Simulation summary

Crystal	Symmetry	Case	Functional	Result	experimental value
BiIO$_{6}$(02$\bar{2}$1) surface	R3, No. 146	-	band alignment in G0W0 (on r2SCAN's bands)	ionization energy (G0W0) 8.91 eV; G0W0 electron affinity of the most stable surface 6.21 eV	-
H-Si-O-Si(O)-OCH$_{3}$ dimer structure at an applied strain of +2%	-	-	DFT-PBE	sum of the strain and steric energies 0.44 eV per dimer; ionisation energy 4.05 eV	-
LiRhBi	Pnma, No. 62	-	r2SCAN+rVV10	net spin moment 0.00 μB per atom	-
CaAcTeI$_{3}$	P2$_{1}$/m, No. 11	-	r2SCAN+rVV10	ρ$_{calc}$ 5.53 g/cc; energy of cohesion 3.99 eV atom⁻¹	-
ordered Hf$_{0.5}$Ti$_{0.5}$N	Pmmn, No. 59	-	DFT-r2SCAN	net spin moment 0.00 μB per atom	-
beryllium-doped GaAs with a dopant concentration of 10^19.6 cm⁻³, annealed at 725 °C after growth at 900 °C, an anion share of 0.5 and a hydrogen partial pressure of 10^−1 bar	-	-	VASP (PBEsol)	log10 of the hole concentration in cm⁻³ 19.60; log₁₀(solubility/cm⁻³) 20.77; supersaturation Δμ -0.667 eV	-
Hf2RePd	Fm-3m	(331) surface	r2SCAN+rVV10	surface energy per unit area 2.55 J/m²	-
PaOs3	Pm-3m	-	DFT-PBE	atomic volume 16.9 Å³ per atom	-
Ba2Ru	Fm-3m	-	DFT-PBE	theoretical bandgap 0.00 eV	-
Os(0001) at −1.5% strain, 25 °C, 10 Pa	-	-	our DFT code (PBE)	lowest energy of exchange with the subsurface layer 0.00 eV; O + H activation energy E$_{a}$ 1.68 eV; activation barrier for OH + H 0.77 eV; log10(cleaning time/s) 14.5	-
Ir$_{5}$Ga$_{3}$B$_{2}$	P4/mbm, No. 127	-	DFT-r2SCAN	atomic volume 12.8 Å³ per atom	-
GaAs:Be,Te with 30% AlAs ([Be] = 10^19.8 cm⁻³, [Te] = 10^19.45 cm⁻³, growth temperature 900 °C, anion share 0.64)	-	-	VASP (PBEsol with hybrid band edges)	log10 of the hole concentration in cm⁻³ 19.38; log₁₀(solubility/cm⁻³) 20.31; supersaturation Δμ -0.182 eV	-
negatively charged NV center in cubic SiC with Sn at one side site and two back sites and strain components of +2%, +2% and −1%	-	-	r2SCAN hyperfine tensor	anisotropic hyperfine constant b of ¹³C at C1 17.6 MHz	-
ordered Hf$_{0.5}$Zr$_{0.5}$	Pmma, No. 51	-	r2SCAN+rVV10	theoretical bandgap 0.00 eV	-
Ac2Ni2Hg	Cmmm	-	r2SCAN+rVV10	atomic volume 24.6 Å³ per atom	-
Y5Pd2Pb	I4/mcm	-	DFT-r2SCAN	ρ$_{calc}$ 6.85 g/cc; energy relative to the most stable decomposition products 19 meV/atom; energy of cohesion 4.65 eV atom⁻¹; density of states at the Fermi level 0.93 per eV per atom	-
Rb2NiF6	Fm-3m	-	r2SCAN+U	E$_{form}$ -2.42 eV atom⁻¹	-
zinc-blende AlAs	F-43m	-	DFT-HSE06	theoretical direct gap E$_{g}$^dir 2.93 eV	smallest direct gap = 3.0 eV (298 K)
NaSn$_{2}$O$_{2}$F$_{5}$	C2/m, No. 12	-	r2SCAN+rVV10	E$_{form}$ -2.50 eV atom⁻¹	-
AcRh	Fm$\bar{3}$m, No. 225	-	r2SCAN+rVV10	atomic volume 26.5 Å³ per atom	-
Cs$_{2}$Ag$_{2}$GeS$_{4}$	Pccm, No. 49	-	DFT-r2SCAN	ρ$_{calc}$ 4.35 g/cc; energy relative to the most stable decomposition products 24 meV/atom; energy of cohesion 3.32 eV atom⁻¹	-
Ti$_{2}$IrCuSn$_{2}$	I$\bar{4}$2d, No. 122	-	DFT-r2SCAN	ρ$_{calc}$ 8.66 g/cc; energy relative to the most stable decomposition products -51 meV/atom; energy of cohesion 5.02 eV atom⁻¹	-
CrNiSi$_{2}$	P2$_{1}$, No. 4	-	DFT-r2SCAN	E$_{form}$ -0.29 eV atom⁻¹	-
CmAl$_{4}$	Imma, No. 74	-	DFT-r2SCAN	maximum atomic magnetic moment μ$_{max}$ 6.89 μ_B; magnetisation μ$_{0M}$ 0.00 T; Fermi-level spin polarization magnitude 0.0 %; FM stabilisation energy against the most favourable competing order -57 meV per magnetic atom	-